Calculated properties

* Al4CaLaSi4 [P-3m1, #164], gap: HSE06, wavelength: 365, period: 100, width: 30, height: 150: an index that was given by hand (remark: with an index that was given by hand) WGP extinction ratio at 365 nm 52.3 dB, wire-grid transmittance T at λ = 365 nm 59 %, optical constant n of the film at a wavelength of 365 nm 3.91, 365 nm k value of the film 2.30